DFT results

Calculations on orthorhombic GeSiBi<sub>2</sub>Cl<sub>2</sub> (space group Pmm2, no. 25) with LDA (remark: doubtful) yield a near-Fermi-level density of states (DOS, window half-width ≈ 0.2 eV) of 0.332 states/eV per atom.